N12 run on CrIrCo2 intermetallic in Cmcm, (0 0 1)-oriented surface, film thickness 8.0 Å (remark: doubtful) finished: net moment = 0.23 μB per atom
DFT-r2SCAN run on MgLa2Al intermetallic in P4/mmm, neutral Mg-on-Al antisite defect, 32-atom supercell finished: density of states within about 0.4 eV of the Fermi level = 0.785 states/eV per atom